DFT results

## CdInSbSe (space group R3m), electrons in the conduction band
r2SCAN + SOC results
remark: The undoped crystal's own electrons and holes change the coefficient by 10 μV/K or more up to 10¹⁸ per cm³ at 300 K, up to 10¹⁹ at 600 K and up to 10¹⁹ at 900 K, and the second set's often at heavier doping and lower temperature too. Those values hang on the gap, and on giving electrons and holes the same relaxation time. r2SCAN usually makes a gap too narrow. HSE06 gives these bands a gap of 0.18 eV
thermopower S with 1e+18 carriers/cm³ at 900 K: -34 μV K⁻¹
thermopower S with 1e+19 carriers/cm³ at 900 K: -87 μV K⁻¹
thermopower S with 1e+20 carriers/cm³ at 900 K: -69 μV K⁻¹

## Ba2SrCaSe4 (space group P2/m), electrons in the conduction band
r2SCAN + SOC results
thermopower S with 1e+18 carriers/cm³ at 900 K: -640 μV K⁻¹
thermopower S with 1e+19 carriers/cm³ at 900 K: -443 μV K⁻¹
thermopower S with 1e+20 carriers/cm³ at 900 K: -250 μV K⁻¹
thermopower S with 1e+21 carriers/cm³ at 900 K: -92 μV K⁻¹

## matlockite-type BaHCl, hole carriers
r2SCAN + SOC results
thermopower S with 1e+18 carriers/cm³ at 900 K: 796 μV K⁻¹
thermopower S with 1e+19 carriers/cm³ at 900 K: 598 μV K⁻¹
thermopower S with 1e+20 carriers/cm³ at 900 K: 400 μV K⁻¹
thermopower S with 1e+21 carriers/cm³ at 900 K: 206 μV K⁻¹

## In5SnSb3Te (space group P1), electrons in the conduction band
HSE06 + SOC results
thermopower S with 1e+18 carriers/cm³ at 900 K: -97 μV K⁻¹
thermopower S with 1e+19 carriers/cm³ at 900 K: -102 μV K⁻¹

## AgMg2AlS4 (space group I-42m), hole carriers
HSE06 + SOC results
thermopower S with 1e+18 carriers/cm³ at 900 K: 816 μV K⁻¹
thermopower S with 1e+19 carriers/cm³ at 900 K: 618 μV K⁻¹
thermopower S with 1e+20 carriers/cm³ at 900 K: 420 μV K⁻¹
thermopower S with 1e+21 carriers/cm³ at 900 K: 223 μV K⁻¹

## Ag2GeS3 (space group Cmc21), electrons in the conduction band
r2SCAN + SOC results
thermopower S with 1e+18 carriers/cm³ at 900 K: -425 μV K⁻¹
thermopower S with 1e+19 carriers/cm³ at 900 K: -244 μV K⁻¹
thermopower S with 1e+20 carriers/cm³ at 900 K: -96 μV K⁻¹

## BaSr3Ti4O12 (space group P4/mmm), hole carriers
HSE06 + SOC results
thermopower S with 1e+18 carriers/cm³ at 900 K: 841 μV K⁻¹
thermopower S with 1e+19 carriers/cm³ at 900 K: 642 μV K⁻¹
thermopower S with 1e+20 carriers/cm³ at 900 K: 444 μV K⁻¹
thermopower S with 1e+21 carriers/cm³ at 900 K: 249 μV K⁻¹

## LaSbF8 (space group P21/m), electrons in the conduction band
HSE06 + SOC results
thermopower S with 1e+18 carriers/cm³ at 900 K: -632 μV K⁻¹
thermopower S with 1e+19 carriers/cm³ at 900 K: -435 μV K⁻¹
thermopower S with 1e+20 carriers/cm³ at 900 K: -242 μV K⁻¹
thermopower S with 1e+21 carriers/cm³ at 900 K: -77 μV K⁻¹

## TaVO5 (space group P4/n), hole carriers
HSE06 + SOC results
thermopower S with 1e+18 carriers/cm³ at 900 K: 835 μV K⁻¹
thermopower S with 1e+19 carriers/cm³ at 900 K: 637 μV K⁻¹
thermopower S with 1e+20 carriers/cm³ at 900 K: 439 μV K⁻¹
thermopower S with 1e+21 carriers/cm³ at 900 K: 241 μV K⁻¹

## MgPtO3 (space group R3c), electrons in the conduction band
r2SCAN + SOC results
remark: The undoped crystal's own electrons and holes change the coefficient by 10 μV/K or more up to 10¹⁸ per cm³ at 900 K, and the second set's often at heavier doping and lower temperature too. Those values hang on the gap, and on giving electrons and holes the same relaxation time. r2SCAN usually makes a gap too narrow. HSE06 gives these bands a gap of 2.71 eV
thermopower S with 1e+18 carriers/cm³ at 900 K: -822 μV K⁻¹
thermopower S with 1e+19 carriers/cm³ at 900 K: -635 μV K⁻¹
thermopower S with 1e+20 carriers/cm³ at 900 K: -437 μV K⁻¹
thermopower S with 1e+21 carriers/cm³ at 900 K: -240 μV K⁻¹

## TaRhSi (space group Pnma), electrons
HSE06 + SOC results
thermopower S with 1e+18 carriers/cm³ at 900 K: 2 μV K⁻¹
thermopower S with 1e+19 carriers/cm³ at 900 K: 2 μV K⁻¹
thermopower S with 1e+20 carriers/cm³ at 900 K: 0 μV K⁻¹
thermopower S with 1e+21 carriers/cm³ at 900 K: -16 μV K⁻¹

## SrSn2O3 (space group Pcca), hole carriers
r2SCAN + SOC results
thermopower S with 1e+18 carriers/cm³ at 900 K: 786 μV K⁻¹
thermopower S with 1e+19 carriers/cm³ at 900 K: 587 μV K⁻¹
thermopower S with 1e+20 carriers/cm³ at 900 K: 389 μV K⁻¹
thermopower S with 1e+21 carriers/cm³ at 900 K: 194 μV K⁻¹

## SrBe3O4 (space group P-62c), hole carriers
HSE06 + SOC results
thermopower S with 1e+18 carriers/cm³ at 900 K: 818 μV K⁻¹
thermopower S with 1e+19 carriers/cm³ at 900 K: 620 μV K⁻¹
thermopower S with 1e+20 carriers/cm³ at 900 K: 422 μV K⁻¹
thermopower S with 1e+21 carriers/cm³ at 900 K: 230 μV K⁻¹

## K2NiAs2 (space group Cmcm), electrons in the conduction band
HSE06 + SOC results
thermopower S with 1e+18 carriers/cm³ at 900 K: -648 μV K⁻¹
thermopower S with 1e+19 carriers/cm³ at 900 K: -452 μV K⁻¹
thermopower S with 1e+20 carriers/cm³ at 900 K: -261 μV K⁻¹
thermopower S with 1e+21 carriers/cm³ at 900 K: -115 μV K⁻¹

## AlSb (space group F-43m), holes
r2SCAN + SOC results
thermopower S with 1e+18 carriers/cm³ at 900 K: 597 μV K⁻¹
thermopower S with 1e+19 carriers/cm³ at 900 K: 403 μV K⁻¹
thermopower S with 1e+20 carriers/cm³ at 900 K: 218 μV K⁻¹
thermopower S with 1e+21 carriers/cm³ at 900 K: 91 μV K⁻¹

## BaCaPb (space group Pnma), electrons in the conduction band
HSE06 + SOC results
thermopower S with 1e+18 carriers/cm³ at 900 K: -113 μV K⁻¹
thermopower S with 1e+19 carriers/cm³ at 900 K: -187 μV K⁻¹
thermopower S with 1e+20 carriers/cm³ at 900 K: -181 μV K⁻¹
thermopower S with 1e+21 carriers/cm³ at 900 K: -96 μV K⁻¹

## CaZnO2 (space group P3121), hole carriers
HSE06 + SOC results
remark: The holes are so heavy that they may hop rather than move in bands, which the calculation assumes
thermopower S with 1e+18 carriers/cm³ at 900 K: 891 μV K⁻¹
thermopower S with 1e+19 carriers/cm³ at 900 K: 693 μV K⁻¹
thermopower S with 1e+20 carriers/cm³ at 900 K: 495 μV K⁻¹
thermopower S with 1e+21 carriers/cm³ at 900 K: 296 μV K⁻¹

## Mg2Cd2Te3Se (space group C2), electrons in the conduction band
HSE06 + SOC results
thermopower S with 1e+18 carriers/cm³ at 900 K: -408 μV K⁻¹
thermopower S with 1e+19 carriers/cm³ at 900 K: -219 μV K⁻¹
thermopower S with 1e+20 carriers/cm³ at 900 K: -78 μV K⁻¹

## elpasolite Cs2NaBiF6 (space group Fm-3m), hole carriers
r2SCAN + SOC results
remark: The holes are so heavy that they may hop rather than move in bands, which the calculation assumes
thermopower S with 1e+18 carriers/cm³ at 900 K: 833 μV K⁻¹
thermopower S with 1e+19 carriers/cm³ at 900 K: 634 μV K⁻¹
thermopower S with 1e+20 carriers/cm³ at 900 K: 436 μV K⁻¹
thermopower S with 1e+21 carriers/cm³ at 900 K: 232 μV K⁻¹

## Zn2SnSiN4 (space group Pmn21), electrons
r2SCAN + SOC results
thermopower S with 1e+18 carriers/cm³ at 900 K: -450 μV K⁻¹
thermopower S with 1e+19 carriers/cm³ at 900 K: -257 μV K⁻¹
thermopower S with 1e+20 carriers/cm³ at 900 K: -100 μV K⁻¹

## BaCdPF (space group P4/nmm), electrons
r2SCAN + SOC results
thermopower S with 1e+18 carriers/cm³ at 900 K: -520 μV K⁻¹
thermopower S with 1e+19 carriers/cm³ at 900 K: -324 μV K⁻¹
thermopower S with 1e+20 carriers/cm³ at 900 K: -144 μV K⁻¹

## ilmenite-type LiNbO3, hole carriers
HSE06 + SOC results
thermopower S with 1e+18 carriers/cm³ at 900 K: 866 μV K⁻¹
thermopower S with 1e+19 carriers/cm³ at 900 K: 668 μV K⁻¹
thermopower S with 1e+20 carriers/cm³ at 900 K: 470 μV K⁻¹
thermopower S with 1e+21 carriers/cm³ at 900 K: 273 μV K⁻¹

## Ag6TaVS8 (space group P-4m2), electrons
r2SCAN + SOC results
remark: The undoped crystal's own electrons and holes change the coefficient by 10 μV/K or more up to 10¹⁸ per cm³ at 600 K and up to 10¹⁹ at 900 K, and the second set's often at heavier doping and lower temperature too. Those values, of which some even have their sign reversed, hang on the gap, and on giving electrons and holes the same relaxation time. r2SCAN usually makes a gap too narrow. HSE06 gives these bands a gap of 1.84 eV; The electrons are so heavy that they may hop rather than move in bands, which the calculation assumes
thermopower S with 1e+18 carriers/cm³ at 900 K: 469 μV K⁻¹
thermopower S with 1e+19 carriers/cm³ at 900 K: -331 μV K⁻¹
thermopower S with 1e+20 carriers/cm³ at 900 K: -366 μV K⁻¹
thermopower S with 1e+21 carriers/cm³ at 900 K: -164 μV K⁻¹

## Ba2OBr2 (space group Ibam), hole carriers
HSE06 + SOC results
thermopower S with 1e+18 carriers/cm³ at 900 K: 811 μV K⁻¹
thermopower S with 1e+19 carriers/cm³ at 900 K: 613 μV K⁻¹
thermopower S with 1e+20 carriers/cm³ at 900 K: 415 μV K⁻¹
thermopower S with 1e+21 carriers/cm³ at 900 K: 220 μV K⁻¹

## NH4AsO2 (space group P21/c), holes
HSE06 + SOC results
thermopower S with 1e+18 carriers/cm³ at 900 K: 782 μV K⁻¹
thermopower S with 1e+19 carriers/cm³ at 900 K: 584 μV K⁻¹
thermopower S with 1e+20 carriers/cm³ at 900 K: 386 μV K⁻¹
thermopower S with 1e+21 carriers/cm³ at 900 K: 188 μV K⁻¹

## Lu2O3 (space group R-3c), hole carriers
r2SCAN + SOC results
thermopower S with 1e+18 carriers/cm³ at 900 K: 850 μV K⁻¹
thermopower S with 1e+19 carriers/cm³ at 900 K: 652 μV K⁻¹
thermopower S with 1e+20 carriers/cm³ at 900 K: 454 μV K⁻¹
thermopower S with 1e+21 carriers/cm³ at 900 K: 260 μV K⁻¹

## BaAg2TiS4 (space group I222), hole carriers
r2SCAN + SOC results
remark: The undoped crystal's own electrons and holes change the coefficient by 10 μV/K or more up to 10¹⁸ per cm³ at 600 K and up to 10¹⁹ at 900 K, and the second set's often at heavier doping and lower temperature too. Those values hang on the gap, and on giving electrons and holes the same relaxation time. r2SCAN usually makes a gap too narrow. HSE06 gives these bands a gap of 1.25 eV
thermopower S with 1e+18 carriers/cm³ at 900 K: 284 μV K⁻¹
thermopower S with 1e+19 carriers/cm³ at 900 K: 308 μV K⁻¹
thermopower S with 1e+20 carriers/cm³ at 900 K: 151 μV K⁻¹

## CaTaNbO6 (space group P-31c), hole carriers
HSE06 + SOC results
thermopower S with 1e+18 carriers/cm³ at 900 K: 868 μV K⁻¹
thermopower S with 1e+19 carriers/cm³ at 900 K: 669 μV K⁻¹
thermopower S with 1e+20 carriers/cm³ at 900 K: 471 μV K⁻¹
thermopower S with 1e+21 carriers/cm³ at 900 K: 273 μV K⁻¹

## MgTiN2 (space group R-3m), electrons in the conduction band
r2SCAN + SOC results
remark: The undoped crystal's own electrons and holes change the coefficient by 10 μV/K or more up to 10¹⁸ per cm³ at 600 K and up to 10¹⁹ at 900 K, and the second set's often at heavier doping and lower temperature too. Those values hang on the gap, and on giving electrons and holes the same relaxation time. r2SCAN usually makes a gap too narrow. HSE06 gives these bands a gap of 1.27 eV
thermopower S with 1e+18 carriers/cm³ at 900 K: -118 μV K⁻¹
thermopower S with 1e+19 carriers/cm³ at 900 K: -394 μV K⁻¹
thermopower S with 1e+20 carriers/cm³ at 900 K: -282 μV K⁻¹
thermopower S with 1e+21 carriers/cm³ at 900 K: -116 μV K⁻¹

## PbZrO3 (space group Imma), holes
HSE06 + SOC results
thermopower S with 1e+18 carriers/cm³ at 900 K: 688 μV K⁻¹
thermopower S with 1e+19 carriers/cm³ at 900 K: 490 μV K⁻¹
thermopower S with 1e+20 carriers/cm³ at 900 K: 296 μV K⁻¹
thermopower S with 1e+21 carriers/cm³ at 900 K: 129 μV K⁻¹

## TaIrSi (space group Pnma), electrons in the conduction band
r2SCAN + SOC results
remark: The undoped crystal's own electrons and holes change the coefficient by 10 μV/K or more up to 10²¹ per cm³ at 300 K, up to 10²¹ at 600 K and up to 10²¹ at 900 K, and the second set's often at heavier doping and lower temperature too. Those values hang on the overlap, and on giving electrons and holes the same relaxation time. HSE06 gives these bands no gap
thermopower S with 1e+18 carriers/cm³ at 900 K: -5 μV K⁻¹
thermopower S with 1e+19 carriers/cm³ at 900 K: -5 μV K⁻¹
thermopower S with 1e+20 carriers/cm³ at 900 K: -6 μV K⁻¹
thermopower S with 1e+21 carriers/cm³ at 900 K: -12 μV K⁻¹

## In7GaO12 (space group C2/c), hole carriers
r2SCAN + SOC results
remark: The holes are so heavy that they may hop rather than move in bands, which the calculation assumes
thermopower S with 1e+18 carriers/cm³ at 900 K: 876 μV K⁻¹
thermopower S with 1e+19 carriers/cm³ at 900 K: 680 μV K⁻¹
thermopower S with 1e+20 carriers/cm³ at 900 K: 482 μV K⁻¹
thermopower S with 1e+21 carriers/cm³ at 900 K: 284 μV K⁻¹